DFT results

vanadium diboride (R-3m) was studied in PET-OMAD-S (machine-learned potential) (remark: without LO-TO splitting), where its top optical phonon equals 1025 cm-1. Within PBEsol, the barium strontium calcium sulfide Ba2SrCaS4 (P2/m) is found to have a bulk modulus of 51 GPa.